Computed values

When monoclinic RbKSiTeS₂ in C2/m is calculated with r2SCAN+rVV10, the ⟨q_Bader⟩(Rb) is 0.81 e, the ⟨q_Bader⟩(K) is 0.83 e, the ⟨q_Bader⟩(Si) is 2.24 e, the ⟨q_Bader⟩(Te) is -1.00 e and the ⟨q_Bader⟩(S) is -1.44 e.

We ran r2SCAN+U on Hg3UTe2Br6 in C2/m and found that its net spin moment is 0.17 μB/atom.